First-principles data

With optB88-vdW, we obtain for Ag substituting for Pd (site 1 of 4) in Pt3Pd7 (P-1) (1 in 21) (remark: doubtful: it includes the strain energy of another functional's geometry) a substitutional energy of 0.06 eV.
Calculations on Y2NiGa (P4/mmm) with PBEsol+DMFT yield a largest local d moment surviving at long times in the paramagnet of 0.120 Bohr magnetons, a maximum equal-time d-shell moment of 1.028 Bohr magnetons and a quasiparticle mass renormalization of 1.157.
With HSE06, we obtain for a (100) film of Rh2Ge (about 11 Å thick) a computed band gap of 0.00 eV.
With r²SCAN, we obtain for Cu4MnTe3Se (Cm) a total magnetic moment per atom of 0.39 μ_B/atom.
Calculations on SrNiAl2 (R-3m) with r²SCAN yield a volume per atom of 21.9 Å³/atom.
Calculations on the YNi4P2(001) surface (P42/mnm) (5.3 Å film) with MVS yield an electronic density of states near the Fermi level (within about 0.2 eV) of 0.904 states/eV per atom.
Calculations on the (010) surface of η-AuSn4 (Ccce) (5.9 Å film) with PET-OMAD-S (machine-learned potential) yield an E_surf of 0.37 J/m2.
Calculations on neutral antisite vanadium on the Mn sublattice (8-fold site) in Ti3VMn4 (P4/mmm) (32-atom cell) with LDA yield an electronic density of states near the Fermi level (within about 0.4 eV) of 1.075 states/eV per atom, a total spin moment per cell of 0.001 Bohr magnetons and a max. atomic spin moment ms of 0.002 Bohr magnetons.